Simulation summary

HSE06 predicts that rhombohedral InCoBa2 [R3m, No. 160] has a calculated bandgap of 0.0 eV.

vdW-DF-cx predicts that trigonal Al2CuNiCo [P3m1, No. 156] (shear strain of +3% between the [0001] and [1-100] directions) has a calculated bandgap of 0.0 eV.

MN15 gives Zn3HgS2Se2 [R3m] a calculated bandgap of 3.1 eV.

B1WC predicts that orthorhombic Al3NP2 [Imm2, No. 44] (at p = 5 GPa) has a calculated bandgap of 1.0 eV.